We ran r2SCAN meta-GGA on ordered Mg0.2Hg0.8S (space group R3m) (remark: doubtful: the gap is so narrow that the bands may be inverted) and found that its hole mass (harmonic mean over directions) is 0.109 m_e. When MoPt2Ag (space group P4/mmm) is calculated with GGA-PBEsol, the volume is 15 Å³/atom. When MnAlSn (space group I4mm) is calculated with BEEF-vdW (remark: doubtful), the hole mass (harmonic mean over directions) is 1.809 m_e. We ran HSE06+D3 on Al4Te3SeAt4 (space group P1) (under 0.5 GPa) and found that its calculated band gap is 2.0 eV. We ran GGA-PBEsol on BaLa2O4 (space group Fd-3m) and found that its static dielectric constant is 18. When In2Al2N3As (space group Pmm2) is calculated with SevenNet-l3i5 (machine-learned potential) (remark: doubtful: it relaxed to a cell whose proportions differ from the given one's by over 8%; without LO-TO splitting), the highest zone-center phonon is 623 cm-1. We ran SevenNet-l3i5 (machine-learned potential) on BaMgAl3 (space group I-4m2) (+2% [100] uniaxial strain, lateral dimensions fixed) and found that its lowest optical phonon at the zone centre (negative if imaginary) is 81.47 cm⁻¹. When Al2B4N3P3 (space group C222) is calculated with GGA-PBEsol (remark: doubtful: the gap is so narrow that the bands may be inverted), the hole mass (harmonic mean over directions) is 0.529 m_e.